Q: What does optB88-vdW give for hexagonal beryllium (Be) (P6₃/mmc, hexagonal) (+2.4% uniaxial strain along [0001], other dimensions held) (remark: doubtful)?
A: The E(ε) − E(0) is 5.122 meV atom⁻¹.

Q: What does PBE give for zinc-blende ZnS (F-43m) (+1% biaxial strain in the (001) plane)?
A: The E(ε) − E(0) is 0.886 meV atom⁻¹ and the mean in-plane stress (negative in compression) is 0.863 GPa.

Task: estimate the PBEsol result for β′-AuZn (-0.8% biaxial strain in the (001) plane) (remark: doubtful).
Answer: E(ε) − E(0) -0.035 meV atom⁻¹

Q: What does PBEsol give for tetragonal lanthanum fluorosulfide (LaSF) (P4/nmm, tetragonal) (+1.5% biaxial strain in the (001) plane)?
A: The E(ε) − E(0) is 3.583 meV atom⁻¹ and the mean in-plane stress (negative in compression) is 2.174 GPa.

Task: estimate the PBE result for tetragonal HfSiC₂ (P4̄m2, tetragonal) (-2% uniaxial strain along [100]).
Answer: E(ε) − E(0) 4.703 meV atom⁻¹ and stress along the uniaxial loading direction (positive for tension) -5.360 GPa

Q: What does PET-OMAD-S (machine-learned potential) give for bcc niobium (-3% uniaxial strain along [110])?
A: The E(ε) − E(0) is 2.791 meV atom⁻¹ and the stress along the uniaxial loading direction (positive for tension) is -1.743 GPa.

Q: What does MACE-MPA-0 (machine-learned potential) give for shandite-type Ni₃Sn₂S₂ (-2.4% uniaxial strain along [0001])?
A: The E(ε) − E(0) is 3.390 meV atom⁻¹ and the stress along the uniaxial loading direction (positive for tension) is -2.812 GPa.

Q: What does PET-OMat-S (machine-learned potential) give for rutile ruthenium dioxide (+1% uniaxial strain along [110])?
A: The E(ε) − E(0) is 1.277 meV atom⁻¹ and the stress along the uniaxial loading direction (positive for tension) is 3.875 GPa.

Q: What does PBEsol give for rhombohedral KO₃Br (R3m, rhombohedral) (+2.4% biaxial strain in the (0001) plane)?
A: The E(ε) − E(0) is 2.432 meV atom⁻¹ and the mean in-plane stress (negative in compression) is 1.020 GPa.

Task: estimate the rigid-ion Morse (force field) result for alpha-lithium aluminate (-4.5% uniaxial strain along [0001], other dimensions held).
Answer: E(ε) − E(0) 15.12 meV atom⁻¹ and stress along the uniaxial loading direction (positive for tension) -14.18 GPa

Q: What does PET-MAD-S 1.6 (machine-learned potential) give for BeSO4 (I-4) (+1.2% biaxial strain in the (001) plane)?
A: The E(ε) − E(0) is 0.512 meV atom⁻¹ and the mean in-plane stress (negative in compression) is 0.578 GPa.

Q: What does PBE+D3 give for cubic boron arsenide (+2.25% biaxial strain in the (001) plane)?
A: The E(ε) − E(0) is 12.45 meV atom⁻¹ and the mean in-plane stress (negative in compression) is 6.263 GPa.